Crystal & System & Functional & Remark & Mean adsorption energy per F atom (F taken from gaseous HF minus ½ H2, negative if exothermic) [eV] \\
\hline
layer of atomic F on the Ir(111) surface & 10.3 F atoms/nm² & BEEF-vdW on rescaled rev-vdW-DF2 geometries & the same calculation in rev-vdW-DF2 missed its lab check on pure metals & 0.35 \\